{"formula": "Cs2AgCoF6", "sg": "#225", "xc": "DFT-LDA", "formation energy from the elements [eV/atom]": -2.37}
{"formula": "Fe6PtPd5", "sg": "P4/mmm", "case": "-2.4% uniaxial strain along [100]", "xc": "EAM (force field)", "mean atomic volume [Å³ per atom]": 13.2}
{"formula": "AgCrMo2O8", "sg": "C2/c", "xc": "PBE+U", "lattice parameter a [angstrom]": 9.661, "length of lattice vector b [angstrom]": 11.74, "cell parameter along the c axis [angstrom]": 5.051, "conventional unit cell angle β [deg]": 90.60}
{"formula": "antiperovskite La3AlC", "case": "on the lattice of La3InC", "xc": "GGA-PBE", "electronic density of states near the Fermi level (within about 0.2 eV) [states/eV per atom]": 0.782}
{"formula": "Zr5CN4", "sg": "#12", "xc": "GGA-PBEsol", "electronic density of states near the Fermi level (within about 0.2 eV) [states/eV per atom]": 0.303}
{"formula": "ordered W0.5Mo0.5O3", "sg": "#4", "xc": "r²SCAN", "calculated band gap Eg [eV]": 1.72}
{"formula": "ZrCl4", "sg": "P2/c", "case": "-3% uniaxial strain along [010]", "xc": "r²SCAN", "electron effective mass m* [m₀]": 3.06}
{"formula": "AuCu5Sn6", "sg": "#164", "case": "-0.75% uniaxial strain along [0001]", "xc": "AM05", "mean atomic volume [Å³ per atom]": 19.1}